DFT results

crystal & symmetry & case & theory & result \\
\hline
cupromolybdite (Cu3Mo2O9) & - & (101) face, outermost layer 2 O (out of 3 O), subsurface Cu, 2 O (out of 3 O), Mo (out of MoO), O (out of MoO), O (out of 3 O), Mo, O (out of 3 O) and O & r2SCAN & E − E_VBM of occupied surface states 0.49 eV; empty surface state depth below EC 0.24 eV; direction-averaged surface stress (tensile positive) 0.3 N/m \\
(010)-oriented Ti2O(PO4)2 surface & No. 2 & outermost layer half a layer of O, subsurface P & r2SCAN & E − E_VBM of occupied surface states 1.08 eV; direction-averaged surface stress (tensile positive) 0.6 N/m \\
(010)-oriented La(H2PO2)3·H2O surface & No. 2 & outermost layer half a layer of H, subsurface O & r2SCAN+rVV10 & E − E_VBM of occupied surface states 0.56 eV; direction-averaged surface stress (tensile positive) 0.1 N/m \\
(001)-oriented Sr3Se2S surface & No. 71 & outermost layer Se, subsurface Sr & r2SCAN+rVV10 & E − E_VBM of occupied surface states 0.67 eV; direction-averaged surface stress (tensile positive) 0.6 N/m \\